We ran rev-vdW-DF2//r²SCAN+rVV10 on the reaction O-H* + TaCl5 → O-TaCl4* + HCl (first ligand exchange) on hydroxylated monoclinic ZrO2(001), with 7.5 bridging OH per nm² (1.07 nm² cell) (remark: not checked against measurements) and found that its adsorption energy prior to reaction (negative values indicate binding) is -1.96 eV, its final-state energy with the by-product desorbed, referenced to the isolated reactants is -0.70 eV, its E(separated products) − E(separated reactants) at the best site found is -1.73 eV, its reaction energy ΔE from non-interacting reactants to adsorbed products, desorption not included is -1.02 eV and its gaseous product desorption energy is 0.32 eV.
We ran HSE06-D3(BJ)//r²SCAN+rVV10 on the reaction Si-H* + GeBr4 → Si-GeBr3* + HBr (ligand exchange on a hydrogen-ended surface) on H/Si(100)-(2×1) with one H at each end of every dimer (A_cell = 1.18 nm²) (remark: not checked against measurements) and found that its adsorption energy prior to reaction (negative values indicate binding) is -0.62 eV, its final-state energy with the by-product desorbed, referenced to the isolated reactants is -0.49 eV, its reaction energy ΔE from non-interacting reactants to adsorbed products, desorption not included is -0.72 eV and its gaseous product desorption energy is 0.23 eV.
We ran HSE06-D3(BJ)//r²SCAN+rVV10 on the reaction O-Ni(dmap)* + H2O → O-Ni(OH)* + Hdmap (co-reactant's ligand exchange; following O-H* + Ni(dmap)2 → O-Ni(dmap)* + Hdmap; the grafted Ni is bonded to one O of the surface; dmap = 1-dimethylamino-2-propoxo) on α-cristobalite SiO2(101) surface with a single-silanol density of 4.9 nm⁻² (in-plane supercell area 1.63 nm²) (remark: not checked against measurements; the reference surface isn't in its lowest form; the reference surface relaxed to a lower form) and found that its adsorption energy prior to reaction, negative for binding is -0.79 eV, its energy change on going from the separated reactants to the separated products is 1.19 eV, its product-complex energy relative to the separated reactants (products adsorbed, not yet desorbed) is -0.28 eV and its product desorption energy is 1.47 eV.
We ran r²SCAN+rVV10 on the reaction NH3 → NH2* + H* (dissociative adsorption) on bare Ni(111) facet (in-plane supercell area 0.83 nm²) (remark: not checked against measurements) and found that its adsorption energy prior to reaction, negative for binding is -1.05 eV and its ΔE_rxn from the separated reactants to the product is -1.06 eV.